Calculated properties

interstitial Ge in organosilicate glass (SiCOH) with a CH3/Si ratio of 2/3, charge 0 e, most stable site in each amorphous cell, cell-averaged; r2SCAN meta-GGA (remark: not checked against measurements; the glass is a bond-switching model); E_sol (ref. bulk Ge): 1.90 eV; solution energy with a gas-phase Ge atom as reference: -1.98 eV